First-principles data

We ran RPA, on RPBE's structures on the Ru3PdAl4(001) surface (Pmmm) and found that its CO adsorption energy E_ads calculated within the random-phase approximation (RPA) is -1.86 eV.
We ran RPA, on RPBE's structures on the zirconium diphosphide(20-1) surface (C2/m) and found that its CO adsorption energy E_ads calculated within the random-phase approximation (RPA) is -0.65 eV.
When the Rh2InSn3(001) surface (Fmm2) (sites: 2) is calculated with RPA, on RPBE's structures, the CO adsorption energy E_ads calculated within the random-phase approximation (RPA) is -0.69 eV.
We ran RPA, on RPBE's structures on the Ni2ZnGe3(110) surface (C2221) and found that its CO adsorption energy E_ads calculated within the random-phase approximation (RPA) is -1.23 eV.
We ran RPA, on RPBE's structures on the RuPt3(0001) surface (R-3m) (sites: 2) and found that its CO adsorption energy E_ads calculated within the random-phase approximation (RPA) is -0.96 eV.
When the (001) surface of HfPt5Zn2 (I4/mmm) (sites: 2) is calculated with RPA, on RPBE's structures, the CO adsorption energy E_ads calculated within the random-phase approximation (RPA) is -0.87 eV.
We ran RPA, on RPBE's structures on the Zr2Mo2C3(31-1) surface (C2/m) (sites: 2) and found that its CO adsorption energy E_ads calculated within the random-phase approximation (RPA) is -1.20 eV.
We ran RPA, on RPBE's structures on the (010) surface of RuIrTe4 (P21/c) (sites: 2) and found that its CO adsorption energy E_ads calculated within the random-phase approximation (RPA) is -1.73 eV.